r2SCAN+rVV10 gives NaB3O5 (sodium triborate) [#4] a shear elastic modulus of 52 GPa and a Young's modulus (Y) of 131 GPa. HSE06 gives CaMgSn [#216] a theoretical bandgap energy of 0.00 eV. PBE gives K2IrF6 (potassium hexafluoroiridate(IV)) [#164] a volumetric mass density of 4.44 g/cc, a ΔE vs. competing phases of -76 meV/atom, a cohesive energy per atom of 3.97 eV per atom and a density of states at the Fermi level of 1.20 per eV per atom. PBE gives ScNiAl [#63] a shear elastic modulus of 60 GPa and a Young's modulus (Y) of 153 GPa. HSE06 gives Li3NbSe4 [#215] a cell volume per atom of 31.0 Å3/atom. r2SCAN+U, with Eu²⁺ and U = 5 eV gives EuSO4 (europium(II) sulfate) [#85] a lowest empty 4f level in r2SCAN+U of 13.0 eV and a top of the occupied 4f states (r2SCAN+U) of 1.9 eV. r²SCAN predicts that LuOF [P4/nmm] has a volumetric mass density of 8.92 g/cc, a ΔE vs. competing phases of 113 meV/atom and a cohesive energy per atom of 6.72 eV per atom. r²SCAN predicts that KNi5Ge3 [#63] has a net magnetization of 0.00 μB per atom.